{"formula": "Si-H bond cleavage in Si(OSiH₃)₂(SiH₃)-H (cluster model of Si native oxide) by aqueous NH₂O⁻", "case": "3 further explicit waters, etchant at 1 mol/L, associative path", "xc": "PBE0-D3(BJ)/SMD//B3LYP-D4", "remark": "this method missed its lab check", "maximum Gibbs energy rise from the reactants or any minimum to a later transition state at 25 °C [kJ mol⁻¹]": 47.1, "log10 of the pseudo-first-order Eyring rate constant per bond in s⁻¹ at 25 °C and 1 mol/L etchant": 4.5}
{"formula": "aqueous cleavage of the Si-Si bond of SiH(OH)-Si on an edge of a ten-atom cage cut from silicon and capped with H, as on a (100) face (a cluster model of silicon) by acid hydrolysis with H3O⁺", "case": "3 further explicit waters, etchant at 1 mol/L, an alternative to the lowest path found, direct path with no adduct", "xc": "ωB97M-V/SMD//B3LYP-D4", "remark": "this method missed its lab check; probably too high, as the hydronium must stay beside the bond", "maximum Gibbs energy rise from the reactants or any minimum to a later transition state at 25 °C [kJ mol⁻¹]": 143.1}
{"formula": "F⁻-mediated splitting of Ti(OH)F₂-OTi(OH)₃ (TiO₂ model cluster) at its Ti–O bond under aqueous conditions", "case": "3 further explicit waters, etchant at 1 mol/L, a path on which the metal first binds the new group", "xc": "ωB97M-V/SMD//B3LYP-D4", "remark": "this method missed its lab check; the metal has fewer neighbors than in many solids, so may react far more easily than its film; the metal may hold too few waters; ωB97M-V's barriers on metals are below measured ones; forms with a further bridge, which can be much lower, were left out", "maximum Gibbs energy rise from the reactants or any minimum to a later transition state at 25 °C [kJ mol⁻¹]": 41.2, "log10 of the pseudo-first-order Eyring rate constant per bond in s⁻¹ at 25 °C and 1 mol/L etchant": 5.6}
{"formula": "rupture of the Si-O bond in Si(OH)₃-OC(O)CH₃, a deposited SiO₂ cluster model, by OH⁻ (aq)", "case": "3 further explicit waters, etchant at 1 mol/L, associative path", "xc": "ωB97M-V/C-PCM//B3LYP-D4", "remark": "this method missed its lab check", "maximum Gibbs energy rise from the reactants or any minimum to a later transition state at 25 °C [kJ mol⁻¹]": 51.3, "log10 of the pseudo-first-order Eyring rate constant per bond in s⁻¹ at 25 °C and 1 mol/L etchant": 3.8}
{"formula": "the aqueous cleavage of the Si-N bond of Si(NHSiH3)2(OH)-NHSiH3 (a cluster model of silicon nitride) by H3PO4 with H3O⁺", "case": "3 further explicit waters, etchant at 1 mol/L, its parts already together, associative path", "xc": "LC-ωPBE-D3(BJ)/SMD//B3LYP-D4", "remark": "this method missed its lab check; ωB97M-V's Si-N barriers are far below those from measured etch rates", "maximum Gibbs energy rise from the reactants or any minimum to a later transition state at 25 °C [kJ mol⁻¹]": 39.2, "log10 of the Eyring rate constant per bond (s⁻¹) at 25 °C and 1 M preassociated etchant": 5.9}
{"formula": "the aqueous cleavage of the Mo-O bond of MoO2(OH)-OMoO2OH (a cluster model of MoO3) by acetic acid", "case": "3 further explicit waters, etchant at 1 mol/L, an alternative to the lowest path found, a path on which the metal first binds the new group", "xc": "LC-ωPBE-D3(BJ)/SMD//B3LYP-D4", "remark": "this method missed its lab check; the metal has fewer neighbors than in many solids, so may react far more easily than its film; the metal may hold too few waters; ωB97M-V's barriers on metals are below measured ones; forms with a further bridge, which can be much lower, were left out", "maximum Gibbs energy rise from the reactants or any minimum to a later transition state at 25 °C [kJ mol⁻¹]": 50.4}
{"formula": "the aqueous oxidation of the Al-As bond of AlCl2(H2O)-AsH2 (a cluster model of AlAs) by H2O2", "case": "3 further explicit waters, etchant at 1 mol/L, an alternative to the lowest path found, multistep oxidation", "xc": "ωB97M-V/C-PCM//B3LYP-D4", "remark": "this method missed its lab check; the metal has fewer neighbors than in many solids, so may react far more easily than its film; the metal may hold too few waters; ωB97M-V's barriers on metals are below measured ones", "maximum Gibbs energy rise from the reactants or any minimum to a later transition state at 25 °C [kJ mol⁻¹]": 40.9}
{"formula": "Ge-Ge bond oxidation of GeH(GeH₃)(OH)-GeH₃ (germanium cluster model) by H₂O₂ with F⁻ in aqueous solution", "case": "3 further explicit waters, etchant at 1 mol/L, its parts already together, one-step oxidation", "xc": "r2SCAN-D4/SMD//B3LYP-D4", "remark": "this method missed its lab check; ωB97M-V's barriers for Ge and SiGe are far above those from measured etch rates", "maximum Gibbs energy rise from the reactants or any minimum to a later transition state at 25 °C [kJ mol⁻¹]": 94.2, "log10 of the Eyring rate constant per bond (s⁻¹) at 25 °C and 1 M preassociated etchant": -3.7}
{"formula": "OH⁻ attack on a SiF₃-NHSi(CH₃)₃ cluster representing SiCN with Si–N bond rupture in aqueous medium", "case": "3 further explicit waters, etchant at 1 mol/L, an alternative to the lowest path found, associative path", "xc": "ωB97M-V/SMD//B3LYP-D4", "remark": "this method missed its lab check; ωB97M-V's Si-N barriers are far below those from measured etch rates", "maximum Gibbs energy rise from the reactants or any minimum to a later transition state at 25 °C [kJ mol⁻¹]": 63.2}
{"formula": "the aqueous cleavage of the Ga-O bond of Ga(OH)2(H2O)-OGa(OH)2(H2O) (a cluster model of Ga2O3) by NH2OH (by its O)", "case": "3 further explicit waters, etchant at 1 mol/L, a path on which the metal first binds the new group", "xc": "LC-ωPBE-D3(BJ)/SMD//B3LYP-D4", "remark": "this method missed its lab check; the metal has fewer neighbors than in many solids, so may react far more easily than its film; the metal may hold too few waters; ωB97M-V's barriers on metals are below measured ones; forms with a further bridge, which can be much lower, were left out", "maximum Gibbs energy rise from the reactants or any minimum to a later transition state at 25 °C [kJ mol⁻¹]": 29.3, "log10 of the pseudo-first-order Eyring rate constant per bond in s⁻¹ at 25 °C and 1 mol/L etchant": 7.7}
{"formula": "scission of the Zn-O linkage in Zn(OH)(H₂O)₂-OGa(OH)₂(H₂O), a cluster model for an oxide containing In, Ga, Zn or Sn such as IGZO or ITO, by H2C2O4 in water", "case": "3 further explicit waters, etchant at 1 mol/L, a path on which the metal first binds the new group", "xc": "ωB97M-V/C-PCM//B3LYP-D4", "remark": "this method missed its lab check; the metal has fewer neighbors than in many solids, so may react far more easily than its film; the metal may hold too few waters; ωB97M-V's barriers on metals are below measured ones; forms with a further bridge, which can be much lower, were left out", "maximum Gibbs energy rise from the reactants or any minimum to a later transition state at 25 °C [kJ mol⁻¹]": 42.3, "log10 of the pseudo-first-order Eyring rate constant per bond in s⁻¹ at 25 °C and 1 mol/L etchant": 5.4}
{"formula": "aqueous HO₂⁻ etch step that breaks the Si-O bond of the SiO₂ model cluster SiF₃-OSi(OH)₃ but not the etchant's O-O bond", "case": "3 further explicit waters, etchant at 1 mol/L, an alternative to the lowest path found, associative path", "xc": "PBE0-D3(BJ)/SMD//B3LYP-D4", "remark": "this method missed its lab check; the vibrations don't confirm a saddle", "maximum Gibbs energy rise from the reactants or any minimum to a later transition state at 25 °C [kJ mol⁻¹]": 48.2}
{"formula": "the aqueous cleavage of the Sn-O bond of Sn(OH)3-OSn(OH)3 (a cluster model of SnO2) by HF2⁻", "case": "no further explicit waters, etchant at 1 mol/L, a path on which the metal first binds the new group", "xc": "PBE0-D3(BJ)/SMD//B3LYP-D4", "remark": "this method missed its lab check; the metal has fewer neighbors than in many solids, so may react far more easily than its film; the metal may hold too few waters; with so few waters the barrier may be far off; ωB97M-V's barriers on metals are below measured ones; forms with a further bridge, which can be much lower, were left out", "maximum Gibbs energy rise from the reactants or any minimum to a later transition state at 25 °C [kJ mol⁻¹]": 44.6, "log10 of the pseudo-first-order Eyring rate constant per bond in s⁻¹ at 25 °C and 1 mol/L etchant": 5.0}
{"formula": "the aqueous cleavage of the Al-O bond of AlCl2(H2O)-OAl(OH)2(H2O) (a cluster model of Al2O3) by F⁻", "case": "3 further explicit waters, etchant at 1 mol/L, a path on which the metal first binds the new group", "xc": "r2SCAN-D4/SMD//B3LYP-D4", "remark": "this method missed its lab check; the metal has fewer neighbors than in many solids, so may react far more easily than its film; the metal may hold too few waters; ωB97M-V's barriers on metals are below measured ones; forms with a further bridge, which can be much lower, were left out", "maximum Gibbs energy rise from the reactants or any minimum to a later transition state at 25 °C [kJ mol⁻¹]": 45.1, "log10 of the pseudo-first-order Eyring rate constant per bond in s⁻¹ at 25 °C and 1 mol/L etchant": 4.9}
{"formula": "the aqueous cleavage of the Si-O bond of Si(OSiH3)F2-OSiH3 (a cluster model of SiO2) by H3PO4", "case": "6 further explicit waters, etchant at 1 mol/L, an alternative to the lowest path found, associative path", "xc": "ωB97M-V/C-PCM//B3LYP-D4", "remark": "this method missed its lab check", "maximum Gibbs energy rise from the reactants or any minimum to a later transition state at 25 °C [kJ mol⁻¹]": 88.9}
{"formula": "the aqueous cleavage of the Ge-N bond of GeF3-NH2 (a cluster model of the oxidised surface of a nitride of Ge) by F⁻", "case": "3 further explicit waters, etchant at 1 mol/L, associative path", "xc": "r2SCAN-D4/SMD//B3LYP-D4", "remark": "this method missed its lab check", "maximum Gibbs energy rise from the reactants or any minimum to a later transition state at 25 °C [kJ mol⁻¹]": 74.4, "log10 of the pseudo-first-order Eyring rate constant per bond in s⁻¹ at 25 °C and 1 mol/L etchant": -0.2}
{"formula": "wet-chemical oxidation of the Si-Si bond in the native-oxide-on-silicon model cluster SiH(OSiH₃)₂-SiH₃ by aqueous H₂O₂ containing HF", "case": "3 further explicit waters, etchant at 1 mol/L, its parts already together, one-step oxidation", "xc": "ωB97M-V/C-PCM//B3LYP-D4", "remark": "this method missed its lab check", "maximum Gibbs energy rise from the reactants or any minimum to a later transition state at 25 °C [kJ mol⁻¹]": 122.7, "log10 of the Eyring rate constant per bond (s⁻¹) at 25 °C and 1 M preassociated etchant": -8.7}
{"formula": "H₂PO₄⁻-assisted reaction Si(OSiH₃)₃-OH + H2O (aq, Si-O cleavage, SiO₂ cluster model)", "case": "3 further explicit waters, etchant at 1 mol/L, associative path", "xc": "PBE0-D3(BJ)/SMD//B3LYP-D4", "remark": "this method missed its lab check", "maximum Gibbs energy rise from the reactants or any minimum to a later transition state at 25 °C [kJ mol⁻¹]": 58.4, "log10 of the pseudo-first-order Eyring rate constant per bond in s⁻¹ at 25 °C and 1 mol/L etchant": 2.6}
{"formula": "combined attack of HF and H₃O⁺ in water that cleaves the Ti–N bond of the oxidized titanium nitride surface model Ti(OH)₃-NH₂", "case": "3 further explicit waters, etchant at 1 mol/L, its parts already together, an alternative to the lowest path found, a path on which the metal first binds the new group", "xc": "r2SCAN-D4/SMD//B3LYP-D4", "remark": "this method missed its lab check; the metal has fewer neighbors than in many solids, so may react far more easily than its film; the metal may hold too few waters; ωB97M-V's barriers on metals are below measured ones", "maximum Gibbs energy rise from the reactants or any minimum to a later transition state at 25 °C [kJ mol⁻¹]": 39.9}
{"formula": "the aqueous cleavage of the Ti-O bond of Ti(OH)3-OTi(OH)3 (a cluster model of TiO2) by HF2⁻", "case": "1 further explicit water, etchant at 1 mol/L, a path on which the metal first binds the new group", "xc": "r2SCAN-D4/SMD//B3LYP-D4", "remark": "this method missed its lab check; the metal has fewer neighbors than in many solids, so may react far more easily than its film; the metal may hold too few waters; with so few waters the barrier may be far off; ωB97M-V's barriers on metals are below measured ones; forms with a further bridge, which can be much lower, were left out", "maximum Gibbs energy rise from the reactants or any minimum to a later transition state at 25 °C [kJ mol⁻¹]": 48.0, "log10 of the pseudo-first-order Eyring rate constant per bond in s⁻¹ at 25 °C and 1 mol/L etchant": 4.4}
{"formula": "splitting of Si(CH₃)(OH)₂–OSiH₃ (a cluster mimicking low-k organosilica) at the Si–O bond by OH⁻ under aqueous conditions", "case": "4 further explicit waters, etchant at 1 mol/L, associative path", "xc": "PBE0-D3(BJ)/SMD//B3LYP-D4", "remark": "this method missed its lab check", "maximum Gibbs energy rise from the reactants or any minimum to a later transition state at 25 °C [kJ mol⁻¹]": 71.0, "log10 of the pseudo-first-order Eyring rate constant per bond in s⁻¹ at 25 °C and 1 mol/L etchant": 0.4}
{"formula": "aqueous-phase hydrolysis of the Sc-N linkage by water in the ScCl₂(H₂O)-NHSc(OH)₂(H₂O) cluster representing ScN", "case": "3 further explicit waters, in pure water, hydrolysis", "xc": "ωB97M-V/SMD//B3LYP-D4", "remark": "this method missed its lab check; the metal has fewer neighbors than in many solids, so may react far more easily than its film; the metal may hold too few waters; ωB97M-V's barriers on metals are below measured ones; forms with a further bridge, which can be much lower, were left out", "maximum Gibbs energy rise from the reactants or any minimum to a later transition state at 25 °C [kJ mol⁻¹]": 68.6, "log₁₀(k_TST/s⁻¹) per bond (pure H₂O, 25 °C)": 0.8}
{"formula": "reaction of H₃O⁺(aq) with the GeO₂ model cluster Ge(OGeH₃)(OH)₂-OGeH₃ that hydrolyzes the Ge–O bond", "case": "3 further explicit waters, etchant at 1 mol/L, associative path", "xc": "r2SCAN-D4/SMD//B3LYP-D4", "remark": "this method missed its lab check; probably too high, as the hydronium must stay beside the bond", "maximum Gibbs energy rise from the reactants or any minimum to a later transition state at 25 °C [kJ mol⁻¹]": 41.6, "log10 of the pseudo-first-order Eyring rate constant per bond in s⁻¹ at 25 °C and 1 mol/L etchant": 5.5}
{"formula": "breaking of the Si-N bond by H₂PO₄⁻(aq) in SiN_x modeled as the cluster Si(NH₂)₂(OH)-NH₂", "case": "3 further explicit waters, etchant at 1 mol/L, an alternative to the lowest path found, associative path", "xc": "LC-ωPBE-D3(BJ)/SMD//B3LYP-D4", "remark": "this method missed its lab check; ωB97M-V's Si-N barriers are far below those from measured etch rates", "maximum Gibbs energy rise from the reactants or any minimum to a later transition state at 25 °C [kJ mol⁻¹]": 34.5}